Computed values

Crystal  Case  Functional  Remark  Result
ligand detachment on Al-terminated RuAl(100) (Al(N(CH3)2) → Al + N(CH3)2, all species adsorbed)  -  harmonic transition-state theory on r2SCAN+rVV10//rev-vdW-DF2  the same calculation in rev-vdW-DF2 missed its lab check on barriers  log10 of the forward rate constant in s⁻¹ (200 °C) 1.7; log10 of the forward rate constant in s⁻¹ (300 °C) 3.8; log10 of the forward rate constant in s⁻¹ (400 °C) 5.2; log10 of the backward rate constant in s⁻¹ (300 °C, per site at unit coverages) 8.8
OH⁻ attack on a Si(OH)3-OSiH3 cluster representing SiO2 with Si–O bond rupture in aqueous medium  with 4 extra explicit water molecules and 1 M etchant, via an associative route  LC-ωPBE-D3(BJ)/SMD//B3LYP-D4  this method missed its lab check  Gibbs energy barrier at 25 °C (largest rise from the reactants or any minimum reached first) 67.3 kJ/mol; log10 of the Eyring rate per bond in s⁻¹ (25 °C, 1 mol/L of etchant) 1.0
XeF2 adsorbed on bare amorphous InGaZnO4  coverage 0.86 per nm², intact  r2SCAN+rVV10  one small patch, and a learned potential made the glass; at best metastable, as a reacted form is lower in r2SCAN+rVV10  deformation energy of the surface 0.11 eV; deformation energy of the adsorbate 0.06 eV; interaction energy of the deformed adsorbate and surface -1.26 eV; nonlocal dispersion term of the adsorption energy -0.32 eV; zero-point energy change on adsorption 0.02 eV; highest harmonic wavenumber of the adsorbate 483 cm-1
amorphous SiO2 with 4.1 F per nm²  etch step (*O)2SiF2 + HF(g) + NH3(g) → (*O)SiF3 + *OH + NH3(g) (HF breaking the Si-O back bond, with NH3 as the proton's relay), at the Si that starts bonded to F at 1.56, F at 1.58, O at 1.60 and O at 1.61 Å, whose 1.61 Å bond breaks, 1.45 nm² cell  RPBE//r2SCAN+rVV10  r2SCAN+rVV10 missed its lab check on barriers; a barrierless path may exist; a higher saddle may lie on the way; a lower adsorbed state, with the proton already passed, may exist; one patch of a glass that a learned potential made; one site of one small amorphous model; the saddle covers only a later part of the step; the surface is metastable, as it has a lower form  activation barrier (from the adsorbed state) -0.06 eV; overall barrier (largest rise from any state to a later one, desorption included) 0.39 eV